{"formula": "quartz (SiO2)", "sg": "#154", "case": "point defect V_{Si}, charge -1, spin 1/2, about C1 symmetry, nucleus: O with 2 Si at 1.60 to 1.78 Å, part of the defect, 3.0 Å from the atom with the most spin", "xc": "PBEsol on HSE06 geometries", "remark": "this charge is never the stable one", "isotropic ¹⁷O hyperfine coupling a [MHz]": -0.41, "axial ¹⁷O hyperfine coupling b (A∥ = a + 2b) [MHz]": -0.82, "quadrupole coupling eQVzz/h of ¹⁷O [MHz]": -6.81, "net spin on the atom (in its Voronoi cell) [electrons]": 0.002}
{"formula": "InGaZnO4", "sg": "P2/m", "case": "Ir on Ga's site, Ga and Zn ordered in rows, charge +1, spin 1/2, about Cs symmetry, nucleus: O with 1 Ir at 2.01 Å and 3 In at 2.21 to 2.29 Å, 2.01 Å from the atom with the most spin", "xc": "DD-PBE0 on HSE06 geometries", "isotropic ¹⁷O hyperfine coupling a [MHz]": -1.11, "axial ¹⁷O hyperfine coupling b (A∥ = a + 2b) [MHz]": -1.48, "quadrupole coupling eQVzz/h of ¹⁷O [MHz]": -4.41, "net spin on the atom (in its Voronoi cell) [electrons]": 0.008}
{"formula": "α-Al2O3", "sg": "#167", "case": "H_{i}-H_{i} associate, charge -1, spin 1/2, about C1 symmetry, nucleus: O with 4 Al at 1.86 to 2.11 Å and 1 H at 2.02 Å, 2.02 Å from the atom with the most spin", "xc": "r²SCAN on HSE06 geometries", "remark": "this charge is never the stable one; in a test radical the isotropic part was over 25% off the all-electron value", "isotropic ¹⁷O hyperfine coupling a [MHz]": -42.5, "axial ¹⁷O hyperfine coupling b (A∥ = a + 2b) [MHz]": -11.2}
{"formula": "bixbyite In2O3", "sg": "Ia-3", "case": "vacancy of In, charge +2, spin 3/2, on the In site with 6 O at a mean 2.19 Å, about C2 symmetry, nucleus: O with 1 O at 1.31 Å and 1 In at 2.47 Å, 3.51 Å from the atom with the most spin, mean of 2 alike", "xc": "r²SCAN on HSE06 geometries", "remark": "a lower, rearranged state exists; the state is in doubt; the ground state is unsure; in a test radical the isotropic part was over 25% off the all-electron value", "isotropic ¹⁷O hyperfine coupling a [MHz]": -23.2, "axial ¹⁷O hyperfine coupling b (A∥ = a + 2b) [MHz]": -27.3}
{"formula": "ordered Hf0.5Zr0.5O2", "sg": "#7", "case": "F_{O}-V_{O} associate, polar orthorhombic phase, Hf and Zr in alternate (001) planes, charge 0, spin 1/2, on the O site with 2 Hf and 1 Zr at a mean 2.11 Å and the O site with 2 Hf and 2 Zr at a mean 2.19 Å, about C1 symmetry, nucleus: O with 2 Hf at 2.03 to 2.13 Å and 1 Zr at 2.17 Å, 5.0 Å from the atom with the most spin", "xc": "r²SCAN on HSE06 geometries", "remark": "in a test radical the isotropic part was over 25% off the all-electron value", "isotropic ¹⁷O hyperfine coupling a [MHz]": -5.03, "axial ¹⁷O hyperfine coupling b (A∥ = a + 2b) [MHz]": -0.98}
{"formula": "m-HfO2", "case": "point defect Mo_{Hf}, charge 0, spin 1, about C1 symmetry, nucleus: O with 3 Hf at 2.16 to 2.24 Å and 1 Mo at 2.19 Å, 2.19 Å from the atom with the most spin", "xc": "PBEsol on HSE06 geometries", "isotropic ¹⁷O hyperfine coupling a [MHz]": 1.27, "axial ¹⁷O hyperfine coupling b (A∥ = a + 2b) [MHz]": 1.83, "quadrupole coupling eQVzz/h of ¹⁷O [MHz]": -1.79, "net spin on the atom (in its Voronoi cell) [electrons]": 0.027}
{"formula": "ZnO", "case": "point defect Pt_{Zn}, charge +2, spin 1, about C3v symmetry, nucleus: O with 4 Zn at 1.94 to 1.98 Å, 4.97 Å from the atom with the most spin, mean of 6 alike", "xc": "r²SCAN on HSE06 geometries", "remark": "the ground state is unsure; in a test radical the isotropic part was over 25% off the all-electron value", "isotropic ¹⁷O hyperfine coupling a [MHz]": -1.97, "axial ¹⁷O hyperfine coupling b (A∥ = a + 2b) [MHz]": -1.09}
{"formula": "Si2N2O", "sg": "Cmc21", "case": "Al on Si's site next to a vacancy of N, charge +1, spin 1/2, about C1 symmetry, nucleus: O with 2 Si at 1.59 to 1.66 Å, 1.59 Å from the atom with the most spin", "xc": "PBEsol on HSE06 geometries", "remark": "this charge is never the stable one; not fully relaxed", "isotropic ¹⁷O hyperfine coupling a [MHz]": -24.2, "axial ¹⁷O hyperfine coupling b (A∥ = a + 2b) [MHz]": -7.07, "quadrupole coupling eQVzz/h of ¹⁷O [MHz]": -5.29, "net spin on the atom (in its Voronoi cell) [electrons]": 0.046}